{"formula": "Σ21 (111) twist grain boundary in fcc Cu", "xc": "RPBE", "remark": "not checked against measurements", "W_sep [J m-2]": 1.93}
{"formula": "symmetric Σ33 (225) [1-10] tilt boundary in bcc molybdenum", "xc": "RPBE", "remark": "not checked against measurements", "W_sep [J m-2]": 4.10}
{"formula": "F-decorated interface (2.8 F/nm²) between two (110)-oriented C11b MoSi2 crystals", "case": "listed from the bottom up, close-packed rows parallel", "xc": "DFT (r2SCAN)", "remark": "this method missed its lab check; an idealized interface; the parted faces rebuild", "W_sep,min [J m-2]": 3.05}
{"formula": "the Σ3 (77-2)/(1 1 10)[1-10] asymmetric tilt grain boundary in bcc W", "xc": "DFT (PBEsol)", "remark": "not checked against measurements", "W_sep [J m-2]": 6.21}
{"formula": "the (31-42) twin boundary in hcp Ti", "xc": "DFT (PBEsol)", "remark": "not checked against measurements; may depend on the cell's size; the boundary is a wide layer", "W_sep [J m-2]": 3.85}
{"formula": "Σ59 (553)[1-10] symmetric tilt grain boundary in fluorite CoSi2", "xc": "RPBE", "remark": "not checked against measurements; may include another fault beside the boundary; a lower structure may exist; may depend on the cell's size", "W_sep [J m-2]": 2.10}
{"formula": "(113) twin in NiSi (MnP prototype)", "xc": "RPBE", "remark": "not checked against measurements", "W_sep [J m-2]": 2.18}
{"formula": "fcc Rh(111)/S/fcc Rh(111) junction with 12.4 S atoms per nm²", "case": "listed from the bottom up, close-packed rows parallel, the two leads twinned", "xc": "DFT (PBEsol)", "remark": "the same calculation in r2SCAN missed its lab check; an idealized interface; the parted faces rebuild; a lower structure may exist", "W_sep,min [J m-2]": 1.01}
{"formula": "WC(32-51) twin GB (WC prototype)", "xc": "DFT (r2SCAN)", "remark": "not checked against measurements; a lower structure may exist; may not be converged", "W_sep [J m-2]": 4.31}
{"formula": "Σ29 (520)[001] symmetric tilt grain boundary in CsCl-type IrAl", "xc": "DFT (r2SCAN)", "remark": "not checked against measurements", "W_sep [J m-2]": 3.54}
{"formula": "Σ11 [1-10](332) symmetrical tilt grain boundary in fcc aluminum", "xc": "DFT (r2SCAN)", "remark": "not checked against measurements", "W_sep [J m-2]": 1.48}
{"formula": "(10-11) twin boundary in corundum Al2O3", "xc": "hybrid DFT (HSE06)", "remark": "not checked against measurements; a lower structure may exist; the cut leaves faces that lie above the crystal's plain ones", "W_sep [J m-2]": 3.60}